Simulation summary

With r2SCAN+rVV10, we obtain for orthorhombic Re1 Rh2 (Immm, No. 71) an atomic volume of 13.8 Å^3/atom.
Calculations on rhombohedral Br6 Ga1 Rb2 Y1 (R$\bar{3}$, No. 148) with DFT-LDA yield an atomic volume of 33.0 Å^3/atom.
With DFT (PBEsol), we obtain for cubic Ir1 Sn8 Zn3 (Pm$\bar{3}$m, No. 221) an atomic volume of 23.5 Å^3/atom.
With DFT (PBEsol), we obtain for orthorhombic Al1 Er2 Ni2 (Immm, No. 71) an atomic volume of 17.9 Å^3/atom.